Calculated properties

According to HSE06, a neutral Sb vacancy in Ca3SbBr3 in Pm-3m (28-atom cell) has a calculated largest spacing between adjacent energy levels near the Fermi level of 1.773 eV and a calculated electronic gap between occupied and empty levels of 0.000 eV.
At the HISS level, K$_{2}$Pt in Fm$\bar{3}$m shows a calculated min. direct gap of 2.382 eV.
According to r2SCAN, SiO$_{2}$ in C2/m has an average bond length from Si to its 6 closest atoms of 1.781 Å.
According to r2SCAN+D3(BJ), V$_{\mathrm{Ga}}$[0] (site 1 of 3) in In$_{5}$Ga$_{3}$Se$_{8}$ in Pm (32-atom cell) has a mean outward NN displacement Δr around the defect of -0.526 Å and a max. displacement of host atoms of 1.158 Å.
At the r2SCAN-L level, PdIn in Pm-3m shows a N(E) within ~0.4 eV of E$_{F}$ of 0.340 states/eV per atom.
At the HSE06 level, Fe$_{2}$SiGe$_{7}$As$_{3}$P$_{5}$ in P1 shows a calculated bandgap energy of 1.64 eV.
According to HISS, SrAg$_{2}$GaSn in Imm2 has a N(E) within ~0.4 eV of E$_{F}$ of 0.352 states/eV per atom.
At the HSE06 level, the (100) surface plane of Pd$_{4}$Ge in Cmmm (6.0 Å film) (remark: doubtful) shows a N(E) within ~0.2 eV of E$_{F}$ of 0.363 states/eV per atom.
According to r2SCAN+SOC, TiMo3S2Se6 in Cm has a N(E) within ~0.4 eV of E$_{F}$ of 0.292 states/eV per atom.
According to HSE06, Ga$_{\mathrm{Sn}}$ (next to 3 Se and 3 Te) in Pb$_{5}$Sn$_{2}$Se$_{2}$Te$_{5}$ in Cm (1 in 6) (remark: doubtful: it includes the strain energy of another functional's geometry) has an energy of substitution of 0.62 eV.
At the vdW-DF3-opt2 level, Bi$_{\mathrm{Si}}$ (site 1 of 2) in SiSe$_{2}$ in P2$_{1}$/c (1 in 8) shows an energy of substitution of 1.44 eV.
According to LDA, the (100) surface plane of ZnAlNO in Pca2$_{1}$ (13.7 Å film) (remark: doubtful: it includes the strain energy of another functional's geometry) has a γ$_{surf}$ of 1.75 J/m2.
At the HSE06+D3 level, In$_{2}$TeSe in Cm shows a volume per atom of 31.4 Å3/atom.
At the HSE06 level, Ba4As2ClI in P2/m shows a calculated largest spacing between adjacent energy levels near the Fermi level of 1.742 eV and a calculated electronic gap between occupied and empty levels of 1.742 eV.
According to r2SCAN, W$_{\mathrm{Ti}}$ in Hf$_{2}$Nb$_{2}$TiC$_{5}$ in R3m (1 in 4) has an energy of substitution of 1.79 eV.
According to PBEsol, the (010) surface plane of GaAl$_{2}$B$_{2}$N$_{5}$ in Imm2 (21.4 Å film) has a γ$_{surf}$ of 2.92 J/m2.
At the HSE06 level, the (11-20) surface of Au2Cu3InSn6 in R-3 (3.7 Å film) (remark: doubtful) shows a work function φ of 4.39 eV.
According to SevenNet-l3i5+D3(BJ) (machine-learned potential), ZrO$_{2}$I$_{2}$ in P$\bar{1}$ has a bulk modulus of 21 GPa.
At the PBEsol level, the (001) surface plane of Ir$_{2}$Rh in I4$_{1}$/amd (11.4 Å film) shows a calculated bandgap energy of 0.00 eV.
According to LAK, CuSiO$_{3}$ in Pmma (remark: not the ground state) has a total magnetic moment per atom of 0.20 μB per atom.
According to r2SCAN, Pd$_{\mathrm{Pt}}$ in NbRhPtCu in I$\bar{4}$m2 (1 in 8) has a N(E) within ~0.4 eV of E$_{F}$ of 0.409 states/eV per atom.
At the HSEsol level, the (100) surface plane of MnAuAg in I4mm (6.6 Å film) (remark: doubtful) shows a work function φ of 4.09 eV.
According to PET-OMat-S (machine-learned potential), the (110) surface of Sc4ZrNi5 in P4/mmm (8.8 Å film) has a γ$_{surf}$ of 1.17 J/m2.
At the r2SCAN level, Y$_{4}$ScSb$_{5}$ in I4/m shows a N(E) within ~0.2 eV of E$_{F}$ of 0.121 states/eV per atom.